PBE+D3 run on Sn2GeSiC2N8 [Pm] (remark: doubtful: it includes the strain energy of another functional's geometry) finished: energy of mixing from Sn2GeSi3N8 and Sn2GeC3N8 in the Pm structure = 18.61 meV/atom